* SrBi2FeO6 (R3): r2SCAN+U net spin moment 0.4 μB per atom
* CaBe2Ge2-type GdIr2Si2: DFT (r2SCAN) net spin moment 0.0 μB per atom
* Y2AlSi (Amm2): DFT (r2SCAN) net spin moment 0.0 μB per atom
* KVP2O7 (P21/c): r2SCAN+U net spin moment 0.2 μB per atom